Simulation summary

## diamond cubic Si (Fd-3m), interstitial Al, charge +2, 1 unpaired electron, no free-carrier scattering, 1e20 defects/cm³
PBEsol (partly with r2SCAN force constants) + T-matrix and Boltzmann transport results
remark: the same calculation in r2SCAN missed its lab check on dopants that give free carriers; leaves out scattering by the defect's spin or reorientation
mean phonon-defect scattering rate from the force-constant change alone (1 THz): 0.012 ns⁻¹
mean phonon-defect scattering rate from the force-constant change alone (1.5 THz): 0.070 ns⁻¹
mean phonon-defect scattering rate from the force-constant change alone (2 THz): 0.32 ns⁻¹
mean phonon-defect scattering rate from the force-constant change alone (3 THz): 17 ns⁻¹
mean phonon-defect scattering rate from the force-constant change alone (4 THz): 37 ns⁻¹
mean phonon-defect scattering rate from the force-constant change alone (6 THz): 66 ns⁻¹